Pm-3m VRh3(110) on P42/nmc ZrO2(100), fit 2 | r²SCAN+rVV10 | minimum interfacial distance 1.85 Å | interface dipole barrier 1.10 eV
diniobium nitride (space group #164), nonmagnetic calculation | r2SCAN | average volume per atom 13.7 A^3/atom